{"compound": "Ti₂VMo₆", "space_group": "C2/m", "method": "r²SCAN", "N(EF) [per eV per atom]": 0.76}
{"compound": "Pd3InBi2", "space_group": "Cmcm", "method": "r²SCAN", "N(EF) [per eV per atom]": 0.46}
{"compound": "Mg4Ag3Ga5", "space_group": "P-1", "method": "r²SCAN", "N(EF) [per eV per atom]": 0.28}
{"compound": "Mn₃Ni₃Sn₂", "space_group": "R3m", "method": "r²SCAN", "N(EF) [per eV per atom]": 0.46}
{"compound": "TaVMo6", "space_group": "Cmmm", "method": "r²SCAN", "N(EF) [per eV per atom]": 0.44}
{"compound": "BaMgIn", "space_group": "C2/m", "method": "r²SCAN", "N(EF) [per eV per atom]": 0.81}
{"compound": "LaPdAg", "space_group": "Pnma", "method": "r²SCAN", "N(EF) [per eV per atom]": 0.48}
{"compound": "ZrTa2Ga", "space_group": "Cmcm", "method": "r²SCAN", "N(EF) [per eV per atom]": 0.85}
{"compound": "SrMg₄Ag", "space_group": "Pmma", "method": "r²SCAN", "N(EF) [per eV per atom]": 0.48}
{"compound": "Ag₃AmSe₃", "space_group": "R3̄", "method": "r²SCAN", "N(EF) [per eV per atom]": 0.45}
{"compound": "Sc₇Au₂S₂", "space_group": "Imm2", "method": "r²SCAN", "N(EF) [per eV per atom]": 0.59}
{"compound": "Ca₂Cu₇Al", "space_group": "P4̄m2", "method": "r²SCAN", "N(EF) [per eV per atom]": 0.41}